First-principles data

PBE+D3(BJ) gives the neutral gallium vacancy (V_Ga) (site 1 of 4) in Ga4Se3S (P3m1) (supercell of 32 atoms) (remark: doubtful) a net spin magnetisation per cell of 0.329 μB and a largest local magnetic moment (spin contribution) of 0.028 μB.
LDA predicts that a neutral Sn vacancy (site 1 of 2) in SnSi5 (Fmm2) (36-atom cell) has a net spin magnetisation per cell of 0.000 μB and a largest local magnetic moment (spin contribution) of 0.000 μB.